{"formula": "an O vacancy near the interface of monoclinic HfO2(001) on amorphous SiO2", "case": "5.9 Å into the monoclinic HfO2 from interface 1, at a site bonded to 3 Hf", "xc": "HISS", "remark": "one site in one model; the same calculation in HSE06 missed its lab check", "effective Hubbard correlation energy U of the defect at charge +1 [eV]": 0.55, "effective Hubbard correlation energy U of the defect at charge 0 [eV]": 1.50, "effective Hubbard correlation energy U of the defect at charge -1 [eV]": 0.20}
{"formula": "N_O in amorphous In-Ga-Zn-O (In:Ga:Zn = 5:1:3)", "case": "at an O site with original Zn–O bonds of 1.90 and 2.10 Å and In–O bonds of 2.11 and 2.15 Å", "xc": "DFT-HSE06", "remark": "a learned potential made the glass; not checked against measurements, and a related check on crystals missed; a single hole may be bound too weakly; one site in one model", "effective U parameter (correlation energy) [eV]": -0.13}
{"formula": "interstitial O₂ in a-InGaZnO with In:Ga:Zn = 2:1:3", "case": "at a site beside a void where it rests at charge 0 as a triplet O2 molecule, with O bonded to Zn at 2.29 Å, and O bonded to In at 2.55 Å", "xc": "HISS", "remark": "a learned potential made the glass; not checked against measurements, and a related check on crystals missed; one site in one model; includes a lasting rearrangement of the glass", "effective U parameter (correlation energy) [eV]": 0.06}
{"formula": "holes self-trapped as a peroxide in the +2 charge state in amorphous gallium zinc oxide (Ga:Zn atomic ratio 2:1)", "case": "on atoms within a few angstroms of one oxygen site at the valence band top, originally bonded to gallium at 1.82 Å and zinc at 1.90 and 1.93 Å", "xc": "DD-PBE0", "remark": "a learned potential made the glass; not checked against measurements, and a related check on crystals missed; a single hole may be bound too weakly; one site in one model", "effective U parameter (correlation energy) [eV]": -0.96}
{"formula": "Si vacancy near the SiO₂/Si(110) interface", "case": "6.7 Å into the Si from interface 1, at a site bonded to 4 Si", "xc": "DFT-r2SCAN", "remark": "one site in one model; the same calculation in HSE06 missed its lab check", "effective Hubbard correlation energy U of the defect at charge 0 [eV]": 0.43}
{"formula": "N-doped amorphous In-Zn-O (one N_O, In:Zn = 2:1)", "case": "O site, originally CN = 4 with r(O–In) = 2.05, 2.10, 2.20, 2.34 Å", "xc": "DD-PBE0", "remark": "a learned potential made the glass; not checked against measurements, and a related check on crystals missed; a single hole may be bound too weakly; one site in one model", "effective U parameter (correlation energy) [eV]": -0.36}
{"formula": "H_i near the SiO₂/Si₀.₅Ge₀.₅(001) interface, Si₀.₅Ge₀.₅ strained to Si", "case": "1.8 Å inside a-SiO₂ from interface 1, Si coordination number 1 (q = +1) and 1 (q = -1)", "xc": "DFT-r2SCAN", "remark": "one site in one model; the same calculation in HSE06 missed its lab check", "effective Hubbard correlation energy U of the defect at charge 0 [eV]": 0.50}
{"formula": "V_N near the Si₃N₄/Al₀.₂₅Ga₀.₇₅N interface on the polar faces of Al₀.₂₅Ga₀.₇₅N", "case": "5.8-Å depth in Al₀.₂₅Ga₀.₇₅N relative to interface 2, (000-1) (N-polar) Al₀.₂₅Ga₀.₇₅N face adjoining Si₃N₄, bonded to 2 Al plus 2 Ga atoms", "xc": "DFT-HSE06", "remark": "one site in one model; this method missed its lab check", "effective Hubbard correlation energy U of the defect at charge +2 [eV]": 0.04, "effective Hubbard correlation energy U of the defect at charge +1 [eV]": 2.78}
{"formula": "O interstitial defect in amorphous InGaZnO₄", "case": "at a site where it rests at charge 0 as a peroxide ion, with O bonded to Ga at 2.04 Å, Zn at 2.16 Å, In at 2.27 Å, and O bonded to Ga at 2.06 Å, Ga at 2.15 Å, In at 2.42 Å", "xc": "HISS", "remark": "a learned potential made the glass; not checked against measurements, and a related check on crystals missed; a single hole may be bound too weakly; one site in one model", "effective U parameter (correlation energy) [eV]": -0.95}
{"formula": "N_O in amorphous In-Ga-Zn-O (In:Ga:Zn = 4:1:1)", "case": "O site, originally CN = 4 with r(O–In) = 2.12, 2.15, 2.17, 2.20 Å", "xc": "DD-PBE0", "remark": "a learned potential made the glass; not checked against measurements, and a related check on crystals missed; a single hole may be bound too weakly; one site in one model", "effective U parameter (correlation energy) [eV]": -0.65}
{"formula": "a Ga dangling bond (backed by three N) near the interface of SiO2 on the polar faces of Al0.25Ga0.75N", "case": "0.5 Å into the Al0.25Ga0.75N from interface 1, the metal face, (0001), of Al0.25Ga0.75N against SiO2", "xc": "TASK", "remark": "one site in one model; the same calculation in HSE06 failed its lab check on Si and SiC", "effective Hubbard correlation energy U of the defect at charge 0 [eV]": 0.99}
{"formula": "holes self-trapped as a peroxide in the +2 charge state in amorphous indium zinc oxide (In:Zn atomic ratio 1:5)", "case": "in a few-Å radius around a VBM O site, initial first shell: 4 Zn at 1.93, 1.94, 1.97, 2.49 Å", "xc": "HSE06 (relaxed in HSE06)", "remark": "a learned potential made the glass; not checked against measurements, and a related check on crystals missed; one site in one model", "effective U parameter (correlation energy) [eV]": -0.42}
{"formula": "V_Si near the interface of Si₀.₇₅Ge₀.₂₅ grown pseudomorphically on Si(001)", "case": "2.1-Å depth into Si₀.₇₅Ge₀.₂₅ relative to interface 1, bonded to 4 Si atoms", "xc": "TASK", "remark": "one site in one model; a nearby site is lower; a lower state of another sort isn't counted; the same calculation in HSE06 missed its lab check", "effective Hubbard correlation energy U of the defect at charge +1 [eV]": 0.02, "effective Hubbard correlation energy U of the defect at charge 0 [eV]": 0.76, "effective Hubbard correlation energy U of the defect at charge -1 [eV]": -0.01}
{"formula": "O at an interstitial site in amorphous In-Ga-Zn oxide (In:Ga:Zn = 5:1:6 at. ratio)", "case": "at a site where it rests at charge 0 as a peroxide ion, with O bonded to Ga at 1.88 Å, In at 2.37 Å, and O bonded to Zn at 2.01 Å, Zn at 2.12 Å, In at 2.36 Å", "xc": "DFT-r2SCAN", "remark": "a learned potential made the glass; not checked against measurements, and a related check on crystals missed; a single hole may be bound too weakly; one site in one model; includes a lasting rearrangement of the glass", "effective U parameter (correlation energy) [eV]": 0.51}
{"formula": "oxygen interstitial (O_i) in amorphous In-Ga oxide with In:Ga = 1:5", "case": "peroxide dumbbell when relaxed at charge 0, O–Ga 1.97/2.01 Å at one end, O–Ga 1.95 Å and O–In 2.23 Å at the other", "xc": "DD-PBE0", "remark": "a learned potential made the glass; not checked against measurements, and a related check on crystals missed; a single hole may be bound too weakly; one site in one model", "effective U parameter (correlation energy) [eV]": -1.05}
{"formula": "O at an interstitial site in amorphous In-Ga-Zn oxide (In:Ga:Zn = 2:1:1 at. ratio)", "case": "peroxide configuration when the defect charge is 0, one O coordinated to In at 2.25 and 2.34 Å, the other to In at 2.23, 2.29 and 2.30 Å", "xc": "HISS", "remark": "a learned potential made the glass; not checked against measurements, and a related check on crystals missed; a single hole may be bound too weakly; one site in one model; a lower form of another sort isn't counted", "effective U parameter (correlation energy) [eV]": -0.83}
{"formula": "interstitial H near the interface of SiO₂ with the polar 4H-SiC faces, (0001) and (000-1)", "case": "0.6 Å into the amorphous SiO2 from interface 1, the Si face, (0001), of 4H-SiC against SiO2, bonded to 1 Si at charge +1, bonded to 1 Si at charge -1", "xc": "DFT-r2SCAN", "remark": "one site in one model; the same calculation in HSE06 missed its lab check", "effective Hubbard correlation energy U of the defect at charge 0 [eV]": 1.02}
{"formula": "N-doped amorphous In-Zn-O (one N_O, In:Zn = 5:1)", "case": "3-fold O site, pre-defect bonds to In of 2.06/2.13/2.24 Å", "xc": "DFT-HSE06", "remark": "a learned potential made the glass; not checked against measurements, and a related check on crystals missed; a single hole may be bound too weakly; one site in one model; includes a lasting rearrangement of the glass", "effective U parameter (correlation energy) [eV]": -0.09}
{"formula": "interstitial O in amorphous In-Ga oxide (In:Ga = 1:2)", "case": "at a site where it rests at charge 0 as a peroxide ion, with O bonded to Ga at 2.00 Å, In at 2.27 Å, and O bonded to Ga at 1.91 Å, Ga at 2.02 Å", "xc": "DFT-r2SCAN", "remark": "a learned potential made the glass; not checked against measurements, and a related check on crystals missed; a single hole may be bound too weakly; one site in one model", "effective U parameter (correlation energy) [eV]": 0.23}
{"formula": "interstitial O₂ in a-InGaZnO with In:Ga:Zn = 1:2:1", "case": "site beside a cavity, triplet O₂ when q = 0, no metal–O bond at either end", "xc": "DD-PBE0", "remark": "a learned potential made the glass; not checked against measurements, and a related check on crystals missed; one site in one model", "effective U parameter (correlation energy) [eV]": 0.47}
{"formula": "an interstitial O2 molecule in amorphous Ga2O3", "case": "at a site beside a void where it rests at charge 0 as a triplet O2 molecule, with O bonded to no metal, and O bonded to no metal", "xc": "DFT-r2SCAN", "remark": "a learned potential made the glass; not checked against measurements, and a related check on crystals missed; one site in one model", "effective U parameter (correlation energy) [eV]": -0.07}
{"formula": "N-doped amorphous Ga-Zn-O (one N_O, Ga:Zn = 5:1)", "case": "at an O site with original bond lengths of 1.84 and 1.86 Å (Ga–O) and 2.03 Å (Zn–O)", "xc": "DD-PBE0", "remark": "a learned potential made the glass; not checked against measurements, and a related check on crystals missed; a single hole may be bound too weakly; one site in one model", "effective U parameter (correlation energy) [eV]": 0.22}
{"formula": "an N vacancy near the interface of Si4O5N2 on Si(001)", "case": "2.1 Å into the amorphous Si4O5N2 from interface 1, at a site bonded to 3 Si", "xc": "TASK", "remark": "one site in one model; the defect moves or rebonds away from this site; includes a wider rearrangement of the stack; not converged with the cell's size; the same calculation in HSE06 missed its lab check", "effective Hubbard correlation energy U of the defect at charge 0 [eV]": 0.23}
{"formula": "interstitial H near the Si₀.₅Ge₀.₅/Si(001) interface, with the Si₀.₅Ge₀.₅ pseudomorphic", "case": "7.4 Å inside Si₀.₅Ge₀.₅ from interface 1, neighbours 1 Ge + 1 Si (charge +1) and 1 Si (charge -1)", "xc": "TASK", "remark": "one site in one model; the same calculation in HSE06 missed its lab check", "effective Hubbard correlation energy U of the defect at charge 0 [eV]": -0.60}
{"formula": "near-interface O vacancy in Al₂O₃/Si(001)", "case": "within the amorphous Al₂O₃ layer, 1.4 Å from its boundary with the upper (001) face of Si (interface 1), 2 Al and 1 Si in the site's first coordination shell", "xc": "HISS", "remark": "one site in one model; a nearby site is lower; a lower state of another sort isn't counted; a lower structure may be missing; the same calculation in HSE06 missed its lab check", "effective Hubbard correlation energy U of the defect at charge +1 [eV]": 0.92}
{"formula": "self-trapped holes (a peroxide at charge +2) in amorphous In-Ga-Zn oxide (In:Ga:Zn = 2:3:1)", "case": "on atoms within a few Å of an O site at the top of the valence band, originally bonded to Ga at 1.86 Å, Zn at 1.88 Å, In at 2.06 Å", "xc": "DFT-r2SCAN", "remark": "a learned potential made the glass; not checked against measurements, and a related check on crystals missed; a single hole may be bound too weakly; one site in one model; includes a lasting rearrangement of the glass; a lower form of another sort isn't counted; the holes would rather be in the valence band", "effective U parameter (correlation energy) [eV]": 0.00}
{"formula": "an interstitial O2 molecule in amorphous Ga-Zn oxide (Ga:Zn = 1:2)", "case": "at a site beside a void where it rests at charge 0 as a triplet O2 molecule, with O bonded to no metal, and O bonded to Zn at 2.48 Å", "xc": "HSE06 (relaxed in HSE06)", "remark": "a learned potential made the glass; not checked against measurements, and a related check on crystals missed; one site in one model; includes a lasting rearrangement of the glass", "effective U parameter (correlation energy) [eV]": 0.06}
{"formula": "In on Hf's site near the interface of amorphous HfO2 on amorphous InGaZn4O7", "case": "0.7 Å into the amorphous HfO2 from interface 1, at a site bonded to 5 O", "xc": "DFT-HSE06", "remark": "one site in one model; this method missed its lab check", "effective Hubbard correlation energy U of the defect at charge 0 [eV]": -0.20}
{"formula": "N_O in amorphous In-Ga-Zn-O (In:Ga:Zn = 1:1:4)", "case": "at an O site with original bond lengths of 1.87, 1.92 and 1.93 Å (Zn–O) and 2.24 Å (In–O)", "xc": "HISS", "remark": "a learned potential made the glass; not checked against measurements, and a related check on crystals missed; a single hole may be bound too weakly; one site in one model", "effective U parameter (correlation energy) [eV]": 0.11}
{"formula": "O at an interstitial site in amorphous In-Ga-Zn oxide (In:Ga:Zn = 1:3:2 at. ratio)", "case": "at a site where it rests at charge 0 as a peroxide ion, with O bonded to Zn at 2.06 Å, In at 2.16 Å, Zn at 2.17 Å, and O bonded to Zn at 1.94 Å, Zn at 1.99 Å", "xc": "HISS", "remark": "a learned potential made the glass; not checked against measurements, and a related check on crystals missed; a single hole may be bound too weakly; one site in one model", "effective U parameter (correlation energy) [eV]": -0.41}
{"formula": "an N vacancy near the interface of SiO2 on Si3N4", "case": "2.4 Å into the amorphous Si3N4 from interface 2, at a site bonded to 3 Si", "xc": "TASK", "remark": "one site in one model; the same calculation in HSE06 missed its lab check", "effective Hubbard correlation energy U of the defect at charge 0 [eV]": 0.42}
{"formula": "N on O's site in amorphous In-Ga-Zn oxide (In:Ga:Zn = 10:1:1)", "case": "at an O site originally bonded to In at 2.08 Å, Zn at 2.09 Å, In at 2.11 Å, In at 2.52 Å", "xc": "DFT-r2SCAN", "remark": "a learned potential made the glass; not checked against measurements, and a related check on crystals missed; a single hole may be bound too weakly; one site in one model; may include the glass's own relaxation", "effective U parameter (correlation energy) [eV]": -0.31}